taaffeite (Al8BeMg3O16)
functional: r2SCAN meta-GGA
effective e_33 along the optimum direction: 0.02 C/m²
longitudinal d_max: 0.1 pC/N
max. shear d coefficient: 0.2 pC/N
hydrostatic d coefficient magnitude: 0.1 pC/N
maximum g_33 over all directions: 1.5 mV m/N
maximum k_t²: 0.0 %

AgMnO4 (space group P21/c)
functional: r²SCAN + SOC
remark: The undoped crystal's own electrons and holes change the coefficient by 10 μV/K or more up to 10¹⁸ per cm³ at 600 K and up to 10²⁰ at 900 K, and the second set's often at heavier doping and lower temperature too. Those values hang on the gap, and on giving electrons and holes the same relaxation time. r2SCAN usually makes a gap too narrow. HSE06 gives these bands a gap of 1.41 eV
σ/τ (undoped, best-conducting axis, 600 K): 0.021 ×10¹⁸ per Ω m s
σ/τ (undoped, best-conducting axis, 900 K): 0.32 ×10¹⁸ per Ω m s
σ/τ (no doping, second principal direction, T = 600 K): 0.0088 ×10¹⁸ per Ω m s
σ/τ (no doping, second principal direction, T = 900 K): 0.13 ×10¹⁸ per Ω m s
lowest principal conductivity over scattering time at 600 K without doping: 0.0031 ×10¹⁸ per Ω m s
lowest principal conductivity over scattering time at 900 K without doping: 0.059 ×10¹⁸ per Ω m s

cubic InSm3N (space group Pm-3m)
functional: r2SCAN meta-GGA
remark: without LO-TO splitting
maximum zone-center phonon frequency (no LO-TO splitting): 375 cm^-1

rhombohedral Sc2(SeO3)3·3H2O (space group R3c)
functional: HSE06 hybrid DFT
high-frequency dielectric constant: 2.84
RI: 1.69
birefringence Δn: 0.044
reflectance in the transparent region below the gap: 0.065
electronic polarizability volume: 25.5 Å³ per formula unit

6H-perovskite MgBa3Sb2O9, absolute temperature 300 K
functional: r2SCAN meta-GGA
phonon frequency at 50% of cumulative κ_lat (grain size 100 nm): 71 cm^-1
phonon frequency at 90% of cumulative κ_lat (grain size 100 nm): 271 cm^-1

orthorhombic Pd4Ho3Ge4 (space group Immm)
functional: r2SCAN meta-GGA
phonon energy ħω below which 50% of the resistivity ρ(77 K) arises: 11 meV

monoclinic Al2CaSiO6 (space group Cc), absolute temperature 600 K
functional: r2SCAN meta-GGA
lattice thermal conductivity κ_L of an individual 100 nm crystallite along the a axis: 3.4 W/(m·K)
lattice thermal conductivity along the b axis within a single 100 nm grain: 3.5 W/(m·K)
c-axis lattice thermal conductivity of a single 100 nm grain: 4.3 W/(m·K)

Ir6Sn5B2 (space group P-62m)
functional: r²SCAN + SOC
remark: The undoped crystal's own electrons and holes change the coefficient by 10 μV/K or more up to 10²¹ per cm³ at 300 K, up to 10²¹ at 600 K and up to 10²¹ at 900 K, and the second set's often at heavier doping and lower temperature too. Those values, of which some even have their sign reversed, hang on the overlap, and on giving electrons and holes the same relaxation time. r2SCAN can close a real gap. HSE06 gives these bands no gap
S_undoped(300 K): -4 uV/K
S_undoped(600 K): 1 uV/K
S_undoped(900 K): 6 uV/K

johachidolite AlCaB3O7
functional: r2SCAN meta-GGA
single-axis rms displacement u_rms (Ca, 298 K): 0.089 angstrom
single-axis rms displacement u_rms (Al, 298 K): 0.056 angstrom
single-axis rms displacement u_rms (B, 298 K): 0.058 angstrom
single-axis rms displacement u_rms (O, 298 K): 0.062 angstrom

PbAlO(BO3) (space group Pnma), at 300 K
functional: r2SCAN meta-GGA
median mean free path of heat-carrying phonons: 42 nm
median group velocity of heat-carrying phonons: 2.3 km s⁻¹
median lifetime of heat-carrying phonons: 19 ps

monoclinic MnF3 (manganese(III) fluoride) (space group C2/c), absolute temperature 300 K
functional: r²SCAN+U
phonon frequency at 50% of cumulative κ_lat (grain size 100 nm): 85 cm^-1
phonon frequency at 90% of cumulative κ_lat (grain size 100 nm): 293 cm^-1

tetragonal Sc2VO8As (space group I-4m2), electrons
functional: r²SCAN + SOC
peak τ-scaled power factor σS²/τ at 300 K: 5.4 ×10¹⁰ W/(m K² s)
peak τ-scaled power factor σS²/τ at 600 K: 12 ×10¹⁰ W/(m K² s)
peak τ-scaled power factor σS²/τ at 900 K: 17 ×10¹⁰ W/(m K² s)

tetragonal Rh2ErSi2 (space group I4/mmm)
functional: r2SCAN meta-GGA
ω_p: 4.4 eV
Fermi-surface rms of the electron group velocity: 0.52 ×10⁶ m/s
spin-summed density of states at the Fermi energy: 0.44 per eV per atom
electron-phonon coupling strength: 0.34
transport electron-phonon coupling constant: 0.34
phonon energy ħω where cumulative λ_tr(ω) reaches λ_tr/2: 18 meV

monoclinic SnY4Te4 (space group C2/m)
functional: HSE06 + SOC
Seebeck coefficient α without doping (third most conductive axis, T = 300 K): -60 uV/K
Seebeck coefficient α without doping (third most conductive axis, T = 600 K): -82 uV/K
Seebeck coefficient α without doping (third most conductive axis, T = 900 K): -90 uV/K

majindeite (Mo3Mg2O8), absolute temperature 600 K
functional: r²SCAN+U
median mean free path of heat-carrying phonons: 31 nm
median group velocity of heat-carrying phonons: 4.1 km s⁻¹
median lifetime of heat-carrying phonons: 7.9 ps

monoclinic CuBaSi2P3 (space group P2_1/m), electrons
functional: HSE06 + SOC
thermoelectric power (TEP) at 300 K with doping of 1e+18 per cubic centimetre: -416 uV/K
thermoelectric power (TEP) at 300 K with doping of 1e+19 per cubic centimetre: -222 uV/K
thermoelectric power (TEP) at 300 K with doping of 1e+20 per cubic centimetre: -68 uV/K